## GeSiCSn(11-20) (space group No. 156), 5.6 Å thick
GGA-PBE results
vacuum work function: 4.87 eV

## NbW3Se8 (space group No. 25)
LDA results
ΔE_f: -0.62 eV atom⁻¹